First-principles data

Formula  System  Functional  Singlet–triplet electronic energy gap (ET − ES) [eV]
gaseous RhCp(NCMe)  name: (acetonitrile)(cyclopentadienyl)rhodium  PBE0-D3(BJ)//ωB97X-D3(BJ)  0.41